DFT results

Formula; Space group; Case; Theory; Electron affinity (EA) [eV]
ordered Mg0.75Hg0.25S; No. 31; (1 1 0) surface plane, top layer HgS, then MgS, from the bulk band edges; HSE; 3.8
C2H4LiO5P; P21/c; (021) surface, ending in H over half a plane of H, LiO and 2 O, from the bulk band edges; HSE; 0.8
melilite-type Sr2MnGe2O7; -; (1 0 0) surface plane, top layer O, then Sr, from the bulk band edges; r2SCAN+U; 3.4
ordered AgInSe0.5S1.5; No. 5; (0 0 1) surface plane, top layer Ag, then Se, from the bulk band edges; r2SCAN+rVV10; 5.0
HgCdTe2; P3m1; (10-12) surface, ending in half a plane of Cd over Te, from the bulk band edges; r2SCAN+rVV10; 5.2
BaHf2O5; No. 12; (1 0 0) surface plane, top layer O, then BaO, from the bulk band edges; HSE; 2.3
Rb2ZnI4; P21/m; (001) surface, ending in Rb over I, from the bulk band edges; r2SCAN+rVV10; 1.8
Ag2HgGeSeS3; No. 8; (1 1 0) surface plane, top layer a half-occupied layer of Hg, then Se, from the bulk band edges; r²SCAN; 5.1
GaF3; R-3c; (01-12) surface, ending in half a plane of F over F and Ga, from the bulk band edges; r²SCAN; 5.9
RbAuUSe3; No. 63; (0 1 0) surface plane, top layer a half-occupied layer of Rb, then 2 Se, from the bulk band edges; r2SCAN+rVV10; 1.9
YPSe3S; No. 2; (0 1 1) surface plane, top layer Se, then S, from the bulk band edges; HSE; 4.2
Sr2OsH6; No. 225; (1 1 1) surface plane, top layer Sr, then 3 H, from the bulk band edges; HSE; 0.3